We ran TM on a sheet of Zr2TaS6 in C2/m (1 layer) (remark: doubtful) and found that its work function φ is 5.25 eV.

When a (100) slab of SnGe4C in I-4m2 (d_slab = 7.6 Å, hydrogen termination) is calculated with PBEsol+D3(BJ), the work function φ is 4.03 eV.

We ran LDA on a (100) slab of ZnCaBa (slab thickness of about 14 Å, indexed in the ordered cell, Ca atoms nearest the surface replaced with Cd) and found that its work function φ is 1.82 eV.

When a (010) slab of AuMgSr in Pnma (film 6.7 angstroms in thickness) is calculated with HSE06, the work function φ is 3.06 eV.

We ran r2SCAN on the (010) surface of Mn3Ga2Al in Cmmm (11.4 Å film) and found that its work function φ is 4.41 eV.

When a (110) slab of Ni5Fe4Mn in P4/m (film 11.7 angstroms in thickness) is calculated with r2SCAN+rVV10, the work function φ is 4.22 eV.

We ran AM05 on a (11-20) slab of AuMg2Ba in R3m (film 9.6 angstroms in thickness) and found that its work function φ is 2.01 eV.

When a (010) slab of Zn2Ca3Sr4 in C2/m (film 4.2 angstroms in thickness) is calculated with PBEsol, the work function φ is 2.60 eV.

We ran BEEF-vdW on a (110) slab of Fe4TaHf5 in P4/mmm (film 8.8 angstroms in thickness) and found that its work function φ is 4.42 eV.

We ran WC on a (10-11) slab of alpha-boron in R-3m (film 8.0 angstroms in thickness) and found that its work function φ is 4.85 eV. Experiment gives B (phase not stated) a work function of 4.5 eV (photoelectric).

We ran BLYP on a (10-11) slab of Mo2W3Ta2 in R-3m (film 11.4 angstroms in thickness) and found that its work function φ is 3.58 eV.

When a (101) slab of W2La3N6 in I4/mmm (film 11.7 angstroms in thickness) is calculated with N12, the work function φ is 2.62 eV.

When the (001) surface of VPd in P4/nmm (17.8 Å film) is calculated with HISS, the work function φ is 5.22 eV.

We ran HSE06 on a (101) slab of In2Pd4Ca in I4/mcm (film 11.6 angstroms in thickness) and found that its work function φ is 3.90 eV.

When the neutral Pt vacancy (next to 5 Se and 1 Te) in a sheet of Pt2Se3Te (24 atoms/cell) is calculated with r2SCAN+D3(BJ) (remark: doubtful), the work function φ is 5.29 eV.

When a (111) slab of WFr2Br6 (slab thickness of about 12 Å, indexed in the ordered cell, Br atoms nearest the surface replaced with I) is calculated with HSE06, the work function φ is 4.34 eV.

We ran LDA on a (110) slab of In3Hf2Mg in P4/mmm (film 6.6 angstroms in thickness) and found that its work function φ is 4.20 eV.

We ran PBEsol on a (11-20) slab of NbTaC in P3m1 (film 4.7 angstroms in thickness) and found that its work function φ is 3.57 eV.

When a (100) slab of PtNb in Pmma (film 9.2 angstroms in thickness) is calculated with r2SCAN, the work function φ is 4.69 eV.

When a (010) slab of GaAgSr2 in Amm2 (film 4.5 angstroms in thickness) is calculated with r2SCAN+SOC, the work function φ is 2.24 eV.

When a (100) slab of TaZrC2 in P4/nmm (film 4.8 angstroms in thickness) is calculated with r2SCAN+SOC, the work function φ is 3.61 eV.

We ran LDA on a (101) slab of Mg3Ge2 in P4_32_12 (film 9.9 angstroms in thickness) and found that its work function φ is 4.02 eV.

When a (010) slab of Bi3TeSe3 in P2_1/m (film 10.1 angstroms in thickness) is calculated with PBEsol, the work function φ is 4.27 eV.

We ran LDA on a (001) slab of RuMn5Nb6 in Immm (film 19.4 angstroms in thickness) and found that its work function φ is 4.61 eV.